{"compound": "Cu3UO4", "space_group": "I4/mmm", "method": "r²SCAN", "largest single-site spin moment (m_max) [Bohr magnetons]": 0.923}
{"compound": "NaYAs2O7", "space_group": "C2", "system": "+1% uniaxial strain along [100]", "method": "HSE", "computed minimum vertical band gap [eV]": 5.868}
{"compound": "ZnHgGe2O6", "space_group": "R3", "method": "SevenNet-l3i5+D3(BJ) (machine-learned potential)", "remark": "without LO-TO splitting", "highest phonon wavenumber at q = 0 (without LO–TO splitting) [cm^-1]": 678}
{"compound": "Cu3Zn5", "space_group": "Cmmm", "method": "MACE-MPA-0 (machine-learned potential)", "E_f [eV atom⁻¹]": -0.07}